Within r²SCAN, La₅MgIn₆ [Immm, #71] is found to have a Mg-site Vzz of 0.51 ×10²¹ V/m², a ηQ(Mg) of 0.34, a Mg quadrupolar coupling constant CQ (absolute value) of 2.47 MHz and a frequency of the uppermost Mg NQR line of 0.725 MHz.
Within r²SCAN, SrZn₂Al₆ [P4/mmm, #123] is found to have a n(Zn 3d) per atom summed over filled states of 9.9, a barycentre of the filled part of the Zn 3d band referenced to the Fermi energy of -7.72 eV, a n(Al 3p) per atom summed over filled states of 2.3 and a barycentre of the filled part of the Al 3p band referenced to the Fermi energy of -3.89 eV.
Within r2SCAN+U, neptunium trifluoride [P6₃/mmc, #194] is found to have a modulus of the Np atomic spin moment with SO coupling of 3.40 μB and a net spin magnetic moment including spin–orbit interaction of 3.88 μB per formula unit.
Within r²SCAN, Rb₂Au₂Pb [C2/c, #15] is found to have a n(Pb 6p) per atom summed over filled states of 3.0 and a barycentre of the filled part of the Pb 6p band referenced to the Fermi energy of -2.11 eV.
Within r²SCAN, Zr₃TcHg₂ [P4/mmm, #123] is found to have a formation energy of -0.3 eV/atom.
VW₂Mo [F-43m, #216] was studied in r²SCAN, where its absorption cross section per particle volume (C_abs/V) for a small sphere immersed in water, 400 to 700 nm equals 11 μm²/μm³ and its absorption cross section per particle volume (C_abs/V) for a small sphere immersed in water, 700 to 1350 nm equals 4.0 μm²/μm³.
Within r²SCAN, Cm₃SiS₆Cl [P2₁, #4] is found to have a minimum silicon–sulfur bond distance d_min of 2.10 Å, a shortest Cm–S bond length of 2.72 Å and a shortest Cm–Cl bond length of 2.86 Å.
Within r²SCAN, V₃W₃Sn₂ [R32, #155] is found to have a Re εr at 633 nm wavelength of 2.3 and an absorptive part ε2 of the complex permittivity for 633 nm light of 33.
Within r²SCAN, Ca₂MnPt₇P₃ [I-4m2, #119] is found to have a local magnetic moment on Mn of 4.29 μB.
SrY3Mg4 [P4/mmm] was studied in r²SCAN, where its unscreened free-carrier plasma energy ħω_p equals 3.19 eV, its smallest principal Drude plasma energy ħω_p equals 3.10 eV, its lowest plasmon excitation energy equals 10.82 eV, its −ε′/ε″ (633 nm) equals 0.28, its percentage of solar radiation absorbed by an opaque slab equals 43 % and its VLT (10 nm film) equals 34 %.
MgAgAu₄ [C2/m, #12] was studied in r²SCAN, where its shear modulus μ equals 26.9 GPa, its Young's modulus equals 75.3 GPa, its transverse contraction ratio equals 0.40, its ρ equals 14.6 g/cm³, its hydrostatic bulk modulus equals 125 GPa and its AU equals 1.1.
Zr₂CuAg [Pmma, #51] was studied in r²SCAN, where its Cu-site Vzz equals -1.08 ×10²¹ V/m², its ηQ(Cu) equals 0.19, its Cu quadrupolar coupling constant CQ (absolute value) equals 5.76 MHz, its frequency of the uppermost Cu NQR line equals 2.90 MHz, its Ag-site Vzz equals -2.63 ×10²¹ V/m² and its ηQ(Ag) equals 0.34.
Within r2SCAN+rVV10 shifted to the HSE06 gap, C₁₀H₁₆Ag₂Br₄N₄ [P2₁/c, #14] is found to have a direct optical absorption onset E_onset at 1 μm⁻¹ of 4.16 eV, a calculated offset of the absorption onset above the band gap of 0.00 eV, a direct optical absorption onset E_onset at 10 μm⁻¹ of 4.68 eV, a direct contribution to the absorption coefficient at 589 nm of 0.00 per μm and a limiting efficiency of a 0.5-micrometre-thick solar cell based on the direct absorption spectrum of 0.0 %.
Within r²SCAN, Y5Te [Cm] is found to have a 4d-projected local density of states at the Fermi level per eV per yttrium atom of 0.69, a 5s-projected local density of states at the Fermi level per eV per tellurium atom of 0.009 and a 5p-projected local density of states at the Fermi level per eV per tellurium atom of 0.060.
Within r2SCAN+rVV10, CaAgHgCl₅ [C2/c, #15] is found to have an average volume per atom of 29 Å3/atom.
Within r2SCAN+rVV10, CaBi₃S₆ [P2₁/m, #11] is found to have a density of states at the Fermi energy of 0.33 per eV per atom.
Zr2Au3 [P4/nmm] was studied in r²SCAN, where its average volume per atom equals 19 Å3/atom.
Within HSE06, BaAl2GeS6 [P1] is found to have a calculated band-gap energy of 3.9 eV.
Zr₆Pd₅Au [C2/m, #12] was studied in r²SCAN, where its average volume per atom equals 18 Å3/atom.
Within r²SCAN, FeNiZn2 [P4/mmm] is found to have an average volume per atom of 12 Å3/atom.
Within r2SCAN+rVV10, RbNi₂Te₃ [P-3m1, #164] is found to have a formation energy of -0.4 eV/atom.
K₂VO₂F₃ [Pnma, #62] was studied in r2SCAN+SOC, where its magnitude of the valence-band spin splitting equals 0.00 meV, its linear-in-k valence-band spin-splitting parameter equals 0.00 eV Å, its conduction-electron spin splitting equals 0.00 meV and its spin-splitting strength α in the conduction band equals 0.00 eV Å.
Within r2SCAN+rVV10 shifted to the HSE06 gap, CaCeAg₂Br₈ [P2/m, #10] is found to have a calculated offset of the absorption onset above the band gap of 0.03 eV, a direct optical absorption onset E_onset at 10 μm⁻¹ of 1.53 eV, a direct contribution to the absorption coefficient at 589 nm of 18 per μm and a limiting efficiency of a 0.5-micrometre-thick solar cell based on the direct absorption spectrum of 31.8 %.
Within r2SCAN+rVV10, C24H30N4O6P2 [P-1] is found to have a splitting of the top two valence bands of 0.00 eV.
Mn2Ni3As [R-3m] was studied in r²SCAN (remark: metallic, and in good metals electrons carry most of the heat), where its B/G ratio equals 1.91, its longitudinal elastic wave velocity (vl) equals 5.83 km s⁻¹, its transverse acoustic velocity equals 3.24 km s⁻¹, its Debye velocity equals 3.61 km s⁻¹, its Debye temperature equals 461 K and its minimum phonon thermal conductivity equals 1.3 W/(m K).
Within r2SCAN+rVV10, PuSnBr₅ [P2₁/m, #11] is found to have a modulus of the Pu atomic spin moment with SO coupling of 4.62 μB and a net spin magnetic moment including spin–orbit interaction of 4.85 μB per formula unit.
BaCuF₆ [R-3m, #166] was studied in r²SCAN, where its plasma frequency equals 1.33 eV, its RMS Fermi velocity equals 1.28 ×10⁵ m/s, its ρλ equals 37.7 ×10⁻¹⁶ Ω m², its plasma frequency along the direction where it is lowest equals 1.17 eV, its max. plasma freq. equals 1.60 eV and its ρ0λ along the best axis equals 25.9 ×10⁻¹⁶ Ω m².
Within r²SCAN, ScZrInAl [P4mm, #99] is found to have an average volume per atom of 21 Å3/atom.
Within r2SCAN+U+rVV10, Li₂CuPuCl₈ [P-1, #2] is found to have an E_hull of 61 meV atom⁻¹, a ρ of 3.66 g/cm³ and a DFT+SOC formation energy of -1.686 eV/atom.
Within HSE06, Cs₂CaMgAs₂ [P-4m2, #115] is found to have a calculated band-gap energy of 2.0 eV.
La2GaGe [Amm2] was studied in r²SCAN, where its Ge quadrupolar coupling constant CQ (absolute value) equals 29.6 MHz and its frequency of the uppermost Ge NQR line equals 4.74 MHz.
Within r²SCAN, Na3Mg(CO3)(PO4) [P21/m] is found to have an elastic modulus c46 of 0.3 GPa.